We ran EAM (force field) on monoclinic CoPtNi2 in P2/m and found that its shear modulus (Hill average) is 65.41 GPa, its Young's modulus (Hill average) is 177.0 GPa, its Poisson's ratio (Hill average) is 0.353, its longitudinal speed of sound in a polycrystal is 4.659 km/s, its transverse speed of sound in a polycrystal is 2.220 km/s and its elastic Debye temperature is 328.3 K.
We ran PET-OMat-S (machine-learned potential) on rhombohedral KLi6Sc in R-3m and found that its shear modulus (Hill average) is 4.31 GPa, its Young's modulus (Hill average) is 11.28 GPa, its elastic constant C11 is 18.65 GPa, its elastic constant C12 is 9.43 GPa, its elastic constant C13 is 6.88 GPa and its elastic constant C33 is 10.22 GPa.
When tetragonal Co3Cu in P4/mmm is calculated with EAM (force field), the shear modulus (Hill average) is 61.18 GPa, the Young's modulus (Hill average) is 162.6 GPa, the elastic constant C11 is 270.2 GPa, the elastic constant C12 is 70.72 GPa, the elastic constant C13 is 136.4 GPa and the elastic constant C33 is 198.2 GPa.
We ran MACE-MPA-0 (machine-learned potential) on Fe2Co2PtAu3 in P4mm and found that its shear modulus (Hill average) is 47.32 GPa, its Young's modulus (Hill average) is 127.6 GPa, its elastic constant C11 is 201.6 GPa, its elastic constant C12 is 113.8 GPa, its elastic constant C13 is 117.8 GPa and its elastic constant C33 is 168.1 GPa.